DFT results

[HSE06 on r²SCAN geometries] a-InGaZnO4 cooled at a rate of 3 × 10¹² K/s, In atom (bonded to 6 O; 2.78 Å from the defect) at interstitial H (charge +1; as a hydroxyl; nearest metals Zn at 2.4 Å, In at 2.6 Å, In at 2.7 Å, In at 2.8 Å and In at 2.8 Å) (remark: such values missed their lab check, which had only other elements; a learned potential made the glass): nuclear quadrupole interaction constant C_Q(¹¹⁵In) = -136 MHz
[HSE06 on r²SCAN geometries] non-crystalline In–Ga–Zn oxide with [In]:[Ga]:[Zn] = 1:3:2, In atom (bonded to 5 O; 2.98 Å from the defect) at interstitial H (charge +1; as a hydroxyl; nearest metals Ga at 2.4 Å, Zn at 2.5 Å, Ga at 2.9 Å, In at 3.0 Å and In at 3.0 Å) (remark: such values missed their lab check, which had only other elements; a learned potential made the glass): nuclear quadrupole interaction constant C_Q(¹¹⁵In) = 239 MHz
[LAK on r²SCAN geometries] non-crystalline In–Ga–Zn oxide with [In]:[Ga]:[Zn] = 3:1:2, In atom (bonded to 5 O at 2.09 to 2.25 Å), pristine structure from quench run 5 (remark: such values missed their lab check, which had only other elements; a learned potential made the glass): nuclear quadrupole interaction constant C_Q(¹¹⁵In) = 173 MHz
[DFT-r2SCAN] non-crystalline In–Ga–Zn oxide with [In]:[Ga]:[Zn] = 10:1:1, In atom (bonded to 6 O at 2.17 to 2.25 Å), pristine structure from quench run 4 (remark: such values missed their lab check, which had only other elements; a learned potential made the glass): nuclear quadrupole interaction constant C_Q(¹¹⁵In) = 154 MHz, electric field gradient asymmetry parameter = 0.63